Calculations on ordered Ge0.2Si0.8C [R3m] (+3% biaxial strain in the (0001) plane) with GFN1-xTB (tight binding) yield a harmonic average of the effective mass of holes over crystal directions of 0.836 m_e, an elastic strain energy of 28.87 meV per atom and an average in-plane normal stress (+ tensile, − compressive) of 12.76 GPa.
Calculations on Hf3SnO8 [P-43m] with HSE06 yield a calculated minimum direct band gap of 5.490 eV.